First-principles data

Q: What does PET-OMAD-S (machine-learned potential) give for the Y$_2$CH$_2$(11$\bar{2}$0) surface (space group P$\bar{3}$m1, No. 164) (5.4 Å thick layer)?
A: The surface energy is 1.69 J/m².

Q: What does r2SCAN give for the Co$_3$Al$_8$(100) surface (space group C2/m, No. 12) (4.0 Å thick layer) (remark: doubtful: it includes the strain energy of another functional's geometry)?
A: The surface energy is 1.79 J/m².

Task: estimate the PBEsol result for the B2 AuMg(110) surface (9.2 Å thick layer).
Answer: surface energy 0.96 J/m²

Task: estimate the RPBE result for the ordered Zr$_{0.5}$Ti$_{0.5}$O$_2$(100) surface (space group Pmma, No. 51) (5.8 Å thick layer) (remark: doubtful: it includes the strain energy of another functional's geometry).
Answer: surface energy 0.55 J/m²

Q: What does RPBE give for the (11-20) surface of AuAgAl (space group R3m) (5.9 Å film) (remark: doubtful: it includes the strain energy of another functional's geometry)?
A: The surface energy is 0.73 J/m².

Task: estimate the rigid-ion Morse (force field) result for the ordered Sn$_{0.5}$Ge$_{0.5}$O$_2$(100) surface (space group Cmmm, No. 65) (9.7 Å thick layer).
Answer: surface energy 2.15 J/m²

Q: What does PBE give for the ZnPb(110) surface (space group Pm$\bar{3}$m, No. 221) (7.8 Å thick layer)?
A: The surface energy is 0.31 J/m².

Task: estimate the LDA result for the LiAg$_3$(100) surface (space group I4/mmm, No. 139) (7.9 Å thick layer).
Answer: surface energy 1.17 J/m²

Task: estimate the PET-MAD-S 1.6+D3(BJ) (machine-learned potential) result for the ordered Ba$_{0.5}$Sr$_{0.5}$Si$_2$(110) surface (space group C222$_1$, No. 20) (6.7 Å thick layer).
Answer: surface energy 0.98 J/m²

Q: What does PBE give for the titanium orthosilicate(100) surface (space group Cmmm, No. 65) (12.6 Å thick layer)?
A: The surface energy is 0.53 J/m².

Q: What does PET-OMat-S+D3(BJ) (machine-learned potential) give for the Ga$_2$BAs$_3$(11$\bar{2}$0) surface (space group P3m1, No. 156) (5.8 Å thick layer)?
A: The surface energy is 0.75 J/m².

Task: estimate the SevenNet-l3i5 (machine-learned potential) result for the (001) surface of VCr2O6 (space group P42/mnm) (8.6 Å film).
Answer: surface energy 1.41 J/m²

Q: What does LDA give for the (11-20) surface of In2GaAl2P5 (space group R3m) (8.0 Å film) (remark: doubtful: it includes the strain energy of another functional's geometry)?
A: The surface energy is 0.87 J/m².

Q: What does PBE give for the (0001) surface of corundum-type In2O3 (space group R-3c) (12.3 Å film)?
A: The surface energy is 1.04 J/m².

Task: estimate the PBEsol result for the MoOs(11$\bar{2}$0) surface (space group P$\bar{6}$m2, No. 187) (8.3 Å thick layer).
Answer: surface energy 3.21 J/m²

Task: estimate the PBEsol result for the Pb$_3$Sn$_2$S$_2$Se$_3$(11$\bar{2}$0) surface (space group R$\bar{3}$m, No. 166) (8.6 Å thick layer) (remark: doubtful: it includes the strain energy of another functional's geometry).
Answer: surface energy 0.37 J/m²